[r2SCAN meta-GGA] Ca3Ta3WN8 (R-3m): occupation n_5d per Ta atom = 2.8, mean energy of the filled tantalum 5d states measured from the Fermi level = -5.09 eV, occupation n_5d per W atom = 3.7, mean energy of the filled tungsten 5d states measured from the Fermi level = -5.09 eV, occupation n_2p per N atom = 4.3, mean energy of the filled nitrogen 2p states measured from the Fermi level = -4.64 eV
[r2SCAN meta-GGA] Ca2Pt6ZnB (R-3m): occupation n_5d per Pt atom = 9.1, mean energy of the filled platinum 5d states measured from the Fermi level = -2.99 eV, occupation n_3d per Zn atom = 10, mean energy of the filled zinc 3d states measured from the Fermi level = -7.13 eV, occupation n_2p per B atom = 2.7, mean energy of the filled boron 2p states measured from the Fermi level = -5.15 eV
[r2SCAN meta-GGA] V4Sn2CN (P-3m1): occupation n_3d per V atom = 3.8, mean energy of the filled vanadium 3d states measured from the Fermi level = -2.37 eV, occupation n_5s per Sn atom = 1.4, mean energy of the filled tin 5s states measured from the Fermi level = -7.87 eV, occupation n_5p per Sn atom = 2.8, mean energy of the filled tin 5p states measured from the Fermi level = -3.83 eV
[r2SCAN+rVV10] Ra2ZrSe4 (I4/mmm): occupation n_4d per Zr atom = 2.8, occupation n_4p per Se atom = 5.0, occupied Se 4p band centre relative to the VBM = -1.70 eV
[r2SCAN meta-GGA] type-I clathrate silicon (Pm-3n): occupation n_3p per Si atom = 2.8, occupied Si 3p band centre relative to the VBM = -2.90 eV
[r2SCAN+rVV10] C7H7NO4S (P21/c): occupation n_2p per N atom = 2.0, occupied N 2p band centre relative to the VBM = -7.22 eV, occupation n_3p per S atom = 1.8, occupied S 3p band centre relative to the VBM = -6.09 eV
[r2SCAN meta-GGA] rubidium hydrogen selenate (P212121): occupation n_2p per O atom = 4.9, occupied O 2p band centre relative to the VBM = -1.88 eV
[r2SCAN meta-GGA] CaRh4Si2 (P42/mnm): occupation n_4d per Rh atom = 8.4, mean energy of the filled rhodium 4d states measured from the Fermi level = -2.72 eV, occupation n_3p per Si atom = 2.8, mean energy of the filled silicon 3p states measured from the Fermi level = -3.73 eV